[r2SCAN on r2SCAN+rVV10 geometries] hydroxylated alpha-phase Al₂O₃ (0001) with 15.3 × 10¹⁴ bridging OH groups per cm², C atom (in C3H7Cl2Si; bonded to 2 H, C and Si) of the adsorbed product of the step O-H* + Si(nPr)Cl3 → O-Si(nPr)Cl2* + HCl, coverage 0.73 per nm² (remark: the product may have lower forms): Bader effective charge of carbon in the ground state = -0.72 e, Bader charge on core-ionised C, counting the hole's positive charge = -1.40 e, ΔN_Bader of the adsorbate (core-hole state minus ground state, overestimates charge transfer) = 0.11
[r2SCAN on r2SCAN+rVV10 geometries] dried amorphous SiO2, with strained, exposed Si and 1.4 free OH per nm², C atom (in C4F6; bonded to F and 2 C, and to Si of the surface) of reacted hexafluorobutadiene (inserted into a surface Si-O bond), coverage 0.69 per nm² (remark: one small patch, and a learned potential made the glass; the surface is metastable, as it has a lower form; other products may be lower): Bader effective charge of carbon in the ground state = 0.04 e, Bader charge on core-ionised C, counting the hole's positive charge = -0.62 e, ΔN_Bader of the adsorbate (core-hole state minus ground state, overestimates charge transfer) = 0.27
[r2SCAN on r2SCAN+rVV10 geometries] 0.5 ML O(3-fold hollow)/Mo(110)-(2×1), C atom (in C5MoO5; bonded to O and Mo, and to 3 Mo of the surface) of reacted Mo(CO)6 (split into C5MoO5 (on Mo and O) and CO (on Mo)), coverage 0.89 per nm² (remark: other products may be lower): Bader effective charge of carbon in the ground state = 0.17 e, Bader charge on core-ionised C, counting the hole's positive charge = -0.48 e, ΔN_Bader of the adsorbate (core-hole state minus ground state, overestimates charge transfer) = 1.12
[r²SCAN] beta-silicon nitride, N-site vacancy adjacent to a substitutional C impurity at the Si site (V_N–C_Si), charge +1, on the N site with 3 Si at 1.73 Å, atom: C with 3 N at 1.38 to 1.40 Å, part of the defect (remark: the vacancy's electrons may be shared out unevenly): ground-state partial charge on carbon from Bader analysis = 1.55 e
[r2SCAN on r2SCAN+rVV10 geometries] bare Ru(0001), C atom (bonded to 3 H and C; one of 3 alike) of intact adsorbed GaEt3, coverage 0.99 per nm² (remark: at best metastable, as a reacted form is lower): Bader effective charge of carbon in the ground state = 0.00 e, Bader charge on core-ionised C, counting the hole's positive charge = -1.10 e, ΔN_Bader of the adsorbate (core-hole state minus ground state, overestimates charge transfer) = 0.51
[r2SCAN on r2SCAN+rVV10 geometries] adsorbate-free Rh(111), C atom (bonded to O and 2 C, and to Rh of the surface; C-O 1.40 Å, C-C 1.44 to 1.50 Å, C-surface Rh 2.12 Å) of intact adsorbed acetylacetone (enol), coverage 1.01 per nm²: Bader effective charge of carbon in the ground state = 0.44 e, Bader charge on core-ionised C, counting the hole's positive charge = -0.59 e, ΔN_Bader of the adsorbate (core-hole state minus ground state, overestimates charge transfer) = 0.88
[r2SCAN on r2SCAN+rVV10 geometries] hydroxylated m-HfO₂(1̄11) with terminal and bridging OH coverages of 2.3 and 2.3 nm⁻², C atom (in C8H11O2Si; bonded to 2 C and Si) of the adsorbed product of the step O-H* + SiPh(OMe)3 → O-SiPh(OMe)2* + MeOH, coverage 0.76 per nm² (remark: the product may have lower forms): Bader effective charge of carbon in the ground state = -0.65 e, Bader charge on core-ionised C, counting the hole's positive charge = -1.45 e, ΔN_Bader of the adsorbate (core-hole state minus ground state, overestimates charge transfer) = 0.14
[r2SCAN on r2SCAN+rVV10 geometries] clean NiSi(010) slab (Miller indices referred to the Pnma cell with b shortest), C atom (bonded to H, 2 C and Co; one of 2 alike) of intact adsorbed CoCp(CO)2, coverage 0.89 per nm² (remark: the thin slab distorts; the surface is metastable, as it has a lower form; partly dissociated, with a bond stretched by over 18%; a bond of the surface opens): Bader effective charge of carbon in the ground state = -0.19 e, Bader charge on core-ionised C, counting the hole's positive charge = -1.14 e, ΔN_Bader of the adsorbate (core-hole state minus ground state, overestimates charge transfer) = 0.85, range of initial-state C 1s core-level shifts among like atoms (max − min) = 0.24 eV
[r2SCAN on r2SCAN+rVV10 geometries] clean RuAl(110) slab, C atom (bonded to O, and to Ru of the surface) of intact adsorbed CO, coverage 1.00 per nm²: Bader effective charge of carbon in the ground state = 0.89 e, Bader charge on core-ionised C, counting the hole's positive charge = 0.23 e, ΔN_Bader of the adsorbate (core-hole state minus ground state, overestimates charge transfer) = 1.05
[r2SCAN on r2SCAN+rVV10 geometries] bare W(110), C atom (bonded to 2 O and C, and to W of the surface) of intact adsorbed EtCOOH, coverage 0.88 per nm²: Bader effective charge of carbon in the ground state = 0.56 e, Bader charge on core-ionised C, counting the hole's positive charge = -0.17 e, ΔN_Bader of the adsorbate (core-hole state minus ground state, overestimates charge transfer) = 0.66
[r²SCAN] 4H-SiC (space group P63mc), As on Si's site next to interstitial N, 4H polytype, charge 0, on the Si site with 4 C at 1.89 to 1.90 Å: avg. Bader charge (2 C sites, 3.8 Å from defect center) = -2.74 e, Bader charge on a single Si atom at 4.1 Å from the defect centre = 2.75 e
[r2SCAN on r2SCAN+rVV10 geometries] bare Cu(111), C atom (bonded to 2 H, C and S) of intact adsorbed BuSH, coverage 1.14 per nm²: Bader effective charge of carbon in the ground state = -0.09 e, Bader charge on core-ionised C, counting the hole's positive charge = -1.07 e, ΔN_Bader of the adsorbate (core-hole state minus ground state, overestimates charge transfer) = 0.58
[r2SCAN on r2SCAN+rVV10 geometries] bare Si(100) slab with p(2×2) dimer buckling, C atom (in C2H6N; bonded to 3 H and N; one of 2 alike) of the adsorbed product of the step HfCp(NMe2)3 → Hf(C5H5)(NMe2)2* + NMe2*, coverage 0.85 per nm² (remark: the product may have lower forms): Bader effective charge of carbon in the ground state = 0.45 e, Bader charge on core-ionised C, counting the hole's positive charge = -0.76 e, ΔN_Bader of the adsorbate (core-hole state minus ground state, overestimates charge transfer) = 0.18
[r2SCAN on r2SCAN+rVV10 geometries] bare amorphous InGaZnO4, C atom (in C5HF6O2; bonded to 3 F and C; one of 2 alike) of reacted hexafluoroacetylacetone (enol) (split into C5HF6O2 (on In and Zn) and H (on O)), coverage 0.86 per nm² (remark: one small patch, and a learned potential made the glass; other products may be lower; less sure, as electrons probably drifted into a level that the hole pulls down): Bader charge on core-ionised C, counting the hole's positive charge = 0.93 e, ΔN_Bader of the adsorbate (core-hole state minus ground state, overestimates charge transfer) = 0.18
[r2SCAN on r2SCAN+rVV10 geometries] Ir(111), with a quarter layer of O in fcc hollows (2×2), C atom (in C4F5; bonded to F and C, and to O of the surface) of reacted hexafluorobutadiene (split into F (on Ir) and C4F5 (on Ir and O)), coverage 0.98 per nm² (remark: other products may be lower): Bader effective charge of carbon in the ground state = 1.67 e, Bader charge on core-ionised C, counting the hole's positive charge = 0.58 e, ΔN_Bader of the adsorbate (core-hole state minus ground state, overestimates charge transfer) = 1.50
[r2SCAN on r2SCAN+rVV10 geometries] clean GaAs(110) slab, C atom (bonded to H and 2 C) of intact adsorbed acetylacetone (enol), coverage 0.74 per nm²: Bader effective charge of carbon in the ground state = 0.15 e